Calculated properties

Calculations on near-interfacial V_O defect with one S atom added, a-La2O3 on a-SiO2 (1.8 Å deep in a-La2O3, measured from interface 1) with HISS (remark: one site in one model; the defect moves or rebonds away from this site; includes a wider rearrangement of the stack; an unsure charge correction; its depth differs with its charge; the same calculation in HSE06 missed its lab check) yield an E(+2/0) − E_V, with E_V of amorphous La2O3 of 2.89 eV.